* amorphous indium gallium zinc oxide with an atomic ratio of In:Ga:Zn = 1:2:1, Ga atom (bonded to 4 O; 3.06 Å from the defect) at interstitial H (charge -1; as H on metal; nearest metals Ga at 1.6 Å, Zn at 2.1 Å, Ga at 2.7 Å, Ga at 3.1 Å and Ga at 3.2 Å): DFT-r2SCAN (remark: such values missed their lab check; a learned potential made the glass; usually not the lowest form at this charge; includes a lasting rearrangement of the glass; the sign means little, as η is near 1) nuclear quadrupole coupling constant C_Q of ⁷¹Ga -13.5 MHz, ηQ 0.96
* amorphous InGaZnO4 (cooled at 3 K/ps), Ga atom (bonded to 5 O; 3.07 Å from the defect) at interstitial H (charge +1; as a hydroxyl; nearest metals Zn at 2.4 Å, In at 2.7 Å, Zn at 2.9 Å, Ga at 3.0 Å and Zn at 3.0 Å): HSE06 on r2SCAN geometries (remark: such values missed their lab check; a learned potential made the glass; includes a lasting rearrangement of the glass) nuclear quadrupole coupling constant C_Q of ⁷¹Ga -6.1 MHz
* a-GaZnO (Ga:Zn = 2:1), Ga atom (bonded to 4 O at 1.83 to 1.95 Å), undefected host, quenched structure no. 1: r2SCAN with semicore states (remark: such values missed their lab check; a learned potential made the glass; the sign means little, as η is near 1) nuclear quadrupole coupling constant C_Q of ⁷¹Ga 21.9 MHz
* a-GaZnO (Ga:Zn = 5:1), Ga atom (neighbours O at 1.82, 1.85 and 1.87 Å; H at 1.55 Å; nearest metal Ga at 3.10 Å; 1.55 Å from the defect) at an O vacancy holding two H (charge 0; as two H on metals; the missing O was bonded to 2 Ga and 2 Zn; nearest metals Zn at 1.8 Å, Ga at 2.0 Å, Ga at 2.1 Å, Zn at 2.3 Å and Ga at 3.3 Å): HSE06 on r2SCAN geometries (remark: such values missed their lab check; a learned potential made the glass) nuclear quadrupole coupling constant C_Q of ⁷¹Ga 26.7 MHz, ηQ 0.49
* amorphous In-Ga oxide (In:Ga = 1:2), Ga atom (bonded to 5 O; 3.72 Å from the defect) at an O vacancy holding one H (charge -1; as H on metal; the missing O was bonded to 2 In and 1 Ga; nearest metals Ga at 1.5 Å, In at 2.0 Å, In at 2.4 Å, Ga at 3.0 Å and Ga at 3.4 Å): LAK on r2SCAN geometries (remark: such values missed their lab check; a learned potential made the glass; metals trap two of the electrons, and in HSE06 such forms are almost never as stable as charge +1) nuclear quadrupole coupling constant C_Q of ⁷¹Ga 21.4 MHz
* amorphous indium gallium zinc oxide with an atomic ratio of In:Ga:Zn = 3:1:1, Ga atom (bonded to 4 O; 3.86 Å from the defect) at an O vacancy (charge +2; the missing O was bonded to 4 In; nearest metals In at 2.4 Å, Ga at 2.4 Å, In at 2.6 Å, In at 2.7 Å and In at 2.7 Å): DFT-r2SCAN (remark: such values missed their lab check; a learned potential made the glass; the structure isn't a minimum in HSE06) nuclear quadrupole coupling constant C_Q of ⁷¹Ga 17.4 MHz, ηQ 0.88
* amorphous indium gallium zinc oxide with an atomic ratio of In:Ga:Zn = 1:3:6, Ga atom (bonded to 4 O; 2.34 Å from the defect) at interstitial H (charge -1; as H on metal; nearest metals Zn at 1.6 Å, Zn at 1.7 Å, Ga at 2.3 Å, Zn at 2.9 Å and Zn at 3.0 Å): HSE06 on r2SCAN geometries (remark: such values missed their lab check; a learned potential made the glass; usually not the lowest form at this charge) nuclear quadrupole coupling constant C_Q of ⁷¹Ga -20.1 MHz
* Ga2O3 in the amorphous phase, Ga atom (bonded to 5 O at 1.81 to 2.11 Å), undefected host, quenched structure no. 1: r2SCAN with semicore states (remark: such values missed their lab check; a learned potential made the glass) nuclear quadrupole coupling constant C_Q of ⁷¹Ga 23.0 MHz
* amorphous indium gallium zinc oxide with an atomic ratio of In:Ga:Zn = 2:1:1, Ga atom (bonded to 5 O; to 4 O without the defect; 3.49 Å from the defect) at interstitial H (charge -1; as H on metal; nearest metals Zn at 1.6 Å, In at 1.8 Å, In at 3.2 Å, In at 3.4 Å and Ga at 3.5 Å): DFT-r2SCAN (remark: such values missed their lab check; a learned potential made the glass; usually not the lowest form at this charge; includes a lasting rearrangement of the glass) nuclear quadrupole coupling constant C_Q of ⁷¹Ga 15.5 MHz, ηQ 0.84
* amorphous indium gallium zinc oxide with an atomic ratio of In:Ga:Zn = 4:2:3, Ga atom (bonded to 4 O at 1.83 to 1.94 Å), undefected host, quenched structure no. 5: r2SCAN with semicore states (remark: such values missed their lab check; a learned potential made the glass) nuclear quadrupole coupling constant C_Q of ⁷¹Ga 17.2 MHz
* amorphous indium gallium zinc oxide with an atomic ratio of In:Ga:Zn = 4:1:1, Ga atom (bonded to 5 O; 3.94 Å from the defect) at an O vacancy (charge 0; the missing O was bonded to 2 In and 2 Ga; nearest metals Ga at 1.5 Å, Ga at 1.7 Å, In at 2.3 Å, In at 2.4 Å and Ga at 3.4 Å): DFT-r2SCAN (remark: such values missed their lab check; a learned potential made the glass; the structure isn't a minimum in HSE06) nuclear quadrupole coupling constant C_Q of ⁷¹Ga 17.2 MHz, ηQ 0.44
* amorphous indium gallium zinc oxide with an atomic ratio of In:Ga:Zn = 5:1:3, Ga atom (bonded to 4 O; 2.53 Å from the defect) at interstitial H (charge -1; as H on metal; nearest metals In at 1.8 Å, Zn at 1.9 Å, In at 2.3 Å, Ga at 2.5 Å and Zn at 3.4 Å): LAK on r2SCAN geometries (remark: such values missed their lab check; a learned potential made the glass; usually not the lowest form at this charge) nuclear quadrupole coupling constant C_Q of ⁷¹Ga 12.2 MHz
* a-InGaO (In:Ga = 1:5), Ga atom (bonded to 4 O; 3.49 Å from the defect) at interstitial H (charge -1; as H on metal; nearest metals Ga at 1.7 Å, In at 2.0 Å, Ga at 3.1 Å, Ga at 3.2 Å and Ga at 3.2 Å): DFT-r2SCAN (remark: such values missed their lab check; a learned potential made the glass; usually not the lowest form at this charge; includes a lasting rearrangement of the glass) nuclear quadrupole coupling constant C_Q of ⁷¹Ga 27.7 MHz, ηQ 0.28
* a-GaZnO (Ga:Zn = 1:1), Ga atom (bonded to 5 O; 2.40 Å from the defect) at interstitial H (charge -1; as a hydroxyl; nearest metals Ga at 2.4 Å, Ga at 2.5 Å, Zn at 2.5 Å, Ga at 2.7 Å and Ga at 2.9 Å): LAK on r2SCAN geometries (remark: such values missed their lab check; a learned potential made the glass; metals trap two of the electrons, and in HSE06 such forms are almost never as stable as charge +1; includes a lasting rearrangement of the glass) nuclear quadrupole coupling constant C_Q of ⁷¹Ga -10.8 MHz
* a-InGaO (In:Ga = 2:1), Ga atom (bonded to 5 O; 2.70 Å from the defect) at interstitial H (charge -1; as a hydroxyl; nearest metals Ga at 2.4 Å, In at 2.4 Å, Ga at 2.4 Å, In at 2.7 Å and Ga at 2.7 Å): DFT-r2SCAN (remark: such values missed their lab check; a learned potential made the glass; the structure isn't a minimum in HSE06; metals trap two of the electrons, and in HSE06 such forms are almost never as stable as charge +1) nuclear quadrupole coupling constant C_Q of ⁷¹Ga -24.5 MHz, ηQ 0.16
* a-InGaO (In:Ga = 1:1), Ga atom (bonded to 5 O at 1.87 to 2.00 Å), undefected host, quenched structure no. 2: HSE06 on r2SCAN geometries (remark: such values missed their lab check; a learned potential made the glass) nuclear quadrupole coupling constant C_Q of ⁷¹Ga 31.0 MHz
* amorphous indium gallium zinc oxide with an atomic ratio of In:Ga:Zn = 10:1:1, Ga atom (bonded to 4 O at 1.80 to 1.88 Å) (the higher in coupling of 2 such), undefected host, quenched structure no. 4: LAK on r2SCAN geometries (remark: such values missed their lab check; a learned potential made the glass) nuclear quadrupole coupling constant C_Q of ⁷¹Ga 19.0 MHz
* amorphous indium gallium zinc oxide with an atomic ratio of In:Ga:Zn = 3:1:2, Ga atom (bonded to 4 O; 3.59 Å from the defect) at interstitial H (charge +1; as a hydroxyl; nearest metals In at 2.6 Å, In at 2.7 Å, Ga at 2.9 Å, In at 3.0 Å and Ga at 3.1 Å): LAK on r2SCAN geometries (remark: such values missed their lab check; a learned potential made the glass) nuclear quadrupole coupling constant C_Q of ⁷¹Ga 10.7 MHz
* amorphous indium gallium zinc oxide with an atomic ratio of In:Ga:Zn = 1:1:2, Ga atom (bonded to 4 O at 1.78 to 1.93 Å), undefected host, quenched structure no. 5: LAK on r2SCAN geometries (remark: such values missed their lab check; a learned potential made the glass) nuclear quadrupole coupling constant C_Q of ⁷¹Ga -24.1 MHz
* amorphous indium gallium zinc oxide with an atomic ratio of In:Ga:Zn = 2:3:1, Ga atom (bonded to 4 O; 3.59 Å from the defect) at interstitial H (charge -1; as H on metal; nearest metals Zn at 1.6 Å, Ga at 1.9 Å, Zn at 2.3 Å, Ga at 2.8 Å and Ga at 3.0 Å): DFT-r2SCAN (remark: such values missed their lab check; a learned potential made the glass; usually not the lowest form at this charge) nuclear quadrupole coupling constant C_Q of ⁷¹Ga 19.5 MHz, ηQ 0.51
* amorphous indium gallium zinc oxide with an atomic ratio of In:Ga:Zn = 2:2:1, Ga atom (bonded to 4 O at 1.85 to 1.90 Å), undefected host, quenched structure no. 3: r2SCAN with semicore states (remark: such values missed their lab check; a learned potential made the glass; the sign means little, as η is near 1) nuclear quadrupole coupling constant C_Q of ⁷¹Ga 15.5 MHz
* amorphous indium gallium zinc oxide with an atomic ratio of In:Ga:Zn = 2:1:2, Ga atom (bonded to 4 O and 1 H; to 4 O without the defect; 1.76 Å from the defect) at interstitial H (charge -1; as H on metal; nearest metals Ga at 1.7 Å, Ga at 1.8 Å, In at 2.7 Å, Zn at 3.0 Å and Ga at 3.3 Å): HSE06 on r2SCAN geometries (remark: such values missed their lab check; a learned potential made the glass; usually not the lowest form at this charge; the sign means little, as η is near 1) nuclear quadrupole coupling constant C_Q of ⁷¹Ga -13.5 MHz